Q: What does r2SCAN give for tetragonal TaZrScO6 (space group P42nm)?
A: The NN Ta–O separation is 1.99 angstrom, the NN Zr–O separation is 2.09 angstrom and the NN Sc–O separation is 2.10 angstrom.